{"compound": "NaInSe2", "space_group": "R-3m, #166", "method": "r2SCAN shifted to the HSE06 gap", "n(0)": 2.57, "ion-clamped dielectric constant": 6.59, "589 nm refractive index": 2.82, "long-wavelength Δn": 0.135, "Δn at 589 nm": 0.207, "direct absorption onset at α = 1 μm⁻¹ [eV]": 2.39}
{"compound": "SrNiRh2Ga4", "space_group": "R-3m, #166", "method": "r²SCAN", "bulk modulus [GPa]": 91}
{"compound": "TlAcI4", "space_group": "C2/m", "method": "r2SCAN+rVV10", "I 5p electron count per atom (filled states)": 5.2, "occupied I 5p band centre relative to the VBM [eV]": -1.57}
{"compound": "Cu2BeGeSe4", "space_group": "I-42m, #121", "method": "r²SCAN", "electric field gradient (EFG) Vzz at copper nuclei [×10²¹ V/m²]": -2.12, "EFG asymmetry (Cu)": 0.00, "size of the Cu NMR quadrupolar coupling CQ [MHz]": 11.3, "highest-frequency Cu NQR line [MHz]": 5.63, "electric field gradient (EFG) Vzz at beryllium nuclei [×10²¹ V/m²]": 0.05, "EFG asymmetry (Be)": 0.00}
{"compound": "Ca12Ag6Al", "space_group": "Im-3, #204", "method": "r²SCAN", "reflectance at 450 nm [%]": 61, "reflectance at 550 nm [%]": 67, "reflectance at 633 nm [%]": 67, "reflectance at 650 nm [%]": 67}
{"compound": "cotunnite (PbCl2)", "space_group": "Pnma", "method": "r2SCAN+rVV10", "VB1–VB2 splitting [eV]": 0.00}
{"compound": "Ti2CoRhSb2", "space_group": "Pm, #6", "method": "r²SCAN", "effective electron mass at 2° to the a direction [m₀]": 1.7, "electron mass parallel to the b-axis [m₀]": 2.2, "effective mass of electrons at an angle of 2° to the normal of the ab plane [m₀]": 8.3}
{"compound": "WRu3", "space_group": "Pmm2, #25", "method": "r²SCAN", "mean atoms-in-molecules (AIM) charge on W [e]": 0.75, "mean atoms-in-molecules (AIM) charge on Ru [e]": -0.25}
{"compound": "α-magnesium sulfate", "method": "HSE", "theoretical bandgap [eV]": 7.79}
{"compound": "AgIn3Sn2S8", "space_group": "R3m, #160", "method": "r²SCAN", "absorptive part of the interband relative permittivity at 3 eV": 4.5, "absorptive part of the interband relative permittivity at 5 eV": 10}
{"compound": "AgNi(SO4)2", "space_group": "C2/m, #12", "method": "r2SCAN+U", "largest sphere-integrated spin magnetic moment [Bohr magnetons]": 1.73}
{"compound": "InSnSe2", "space_group": "I4mm, #107", "method": "r2SCAN+rVV10", "CIE L*": 72, "CIELAB red-green coordinate a*": 0.00, "CIELAB yellow-blue coordinate b*": -12, "colour coordinate C* (CIELAB)": 12}
{"compound": "SrPdZn2Sn", "space_group": "Imm2", "method": "r²SCAN", "CIE L*": 84, "CIELAB red-green coordinate a*": -3, "CIELAB yellow-blue coordinate b*": 4, "colour coordinate C* (CIELAB)": 5}
{"compound": "C16H12I2N4", "space_group": "P2_1/c, #14", "method": "r2SCAN+rVV10", "electric field gradient (EFG) Vzz at iodine nuclei [×10²¹ V/m²]": 111, "EFG asymmetry (I)": 0.07, "size of the I NMR quadrupolar coupling CQ [MHz]": 1847, "highest-frequency I NQR line [MHz]": 554}
{"compound": "NiSi3P4", "space_group": "I-42m, #121", "method": "r²SCAN", "basal-plane hole effective mass [m₀]": 0.37, "mh* along c [m₀]": 0.34}
{"compound": "KPrTiO4", "space_group": "P4/nmm, #129", "method": "r²SCAN", "NN Ti–O separation [Å]": 1.74, "NN Pr–O separation [Å]": 2.35, "NN K–O separation [Å]": 2.71}